First-principles data

crystal, case, functional, remark, top-interface n-type SBH change from its stoichiometric value [eV]
wurtzite-phase AlN(0001) layer between two platinum (111) contacts held at the same potential, "8 cation planes thick, fcc Pt strained to fit the film, abrupt single-domain model, with 1 N added for each outermost cation at its top interface, polarized toward the top interface", LDA on r2SCAN+rVV10 geometries, not checked against measurements; an electrode reconstructed; an electrode reconstructed in the reference capacitor, -1.05
wurtzite-phase Al₀.₆₇Sc₀.₃₃N(0001) layer between two molybdenum (110) contacts held at the same potential, "8 cation planes thick, ordered alloy with zigzag chains of the rarer cation, bcc Mo strained to fit the film, single domain, with In in place of all the outermost cations at its top interface, polarized away from the top interface", RPBE on r2SCAN+rVV10 geometries, not checked against measurements; an interface reacted, 0.37
"W/o-HfO₂/W stack in short circuit ((001)-oriented Pca2_1 film, (110)-oriented metal)", "8 cation planes thick, bcc W strained to fit the film, abrupt single-domain model, polarization counted from cubic fluorite, with 1/2 O added for each outermost cation at its top interface, polarized away from the top interface", RPBE on r2SCAN+rVV10 geometries, not checked against measurements, 0.12